Simulation summary

When the (11-20) facet of SrPb2Te3 (P-3m1, trigonal) (slab thickness = 11.5 Å) is calculated with SevenNet-l3i5 (machine-learned potential), the surface energy σ is 0.39 J/m^2. We ran HSE12s on the (100) facet of K2NaNbO4 (I-4, tetragonal) (slab thickness = 5.7 Å) and found that its theoretical electronic band gap is 5.21 eV. When a neutral O vacancy (site 1 of 3) in Gd2Si2O7 (C2/m) (33-atom cell) is calculated with PBEsol, the theoretical widest gap in the density of states around E_F is 2.569 eV and the theoretical HOMO-LUMO energy gap ΔE_HL is 2.569 eV. When Si(Ga) (4-fold site) in La2Au4AgGa3 (C222, orthorhombic) (1 in every 9 substituted) is calculated with PBEsol, the substitution energy is -0.10 eV. When Ge(Al)^{0} in Sr2AlGeAs (P-1, triclinic) (periodic cell with 30 atoms) is calculated with HSE06, the theoretical widest gap in the density of states around E_F is 0.285 eV and the theoretical HOMO-LUMO energy gap ΔE_HL is 0.000 eV. When a neutral S-on-Zn antisite (site 2 of 2) in MgZn2S3 (P31m) (36-atom cell, from the pure elements) is calculated with PBEsol, the formation energy E_f is 3.64 eV. We ran r²SCAN+rVV10 on v(Sr)^{0} in SrNi3Si2 (P63/mmc, hexagonal) (periodic cell with 36 atoms) and found that its DOS near E_F (about ±0.4 eV) is 0.469 states/eV per atom. When Ta(Pd) in L12 Pd3Sn (1 in every 24 substituted) is calculated with HSE06 (remark: doubtful: it includes the strain energy of another functional's geometry), the substitution energy is 1.44 eV.